1. Na4AlSi7ON11 (space group P31, No. 144): DFT (r2SCAN) shear modulus 116 GPa, Young's modulus 289 GPa
2. B1 lithium fluoride (100)/rhombohedral indium monoselenide (0001) stack: r2SCAN+rVV10 work of separation 0.204 J/m², shortest distance across 3.10 Å, interface dipole 0.187 eV
3. film of hexagonal LaZn5 (11-21) on cubic beryllium sulfide (100): r2SCAN+rVV10 with HSE06 band edges (remark: this method failed a lab check: a barrier's change between two metals on one substrate) electron barrier 1.76 eV, hole barrier 2.32 eV
4. hexagonal lithium peroxide (0001)/orthorhombic SrCaSn (100) stack: r2SCAN+rVV10 work of separation 3.47 J/m², shortest distance across 2.12 Å, interface dipole -0.902 eV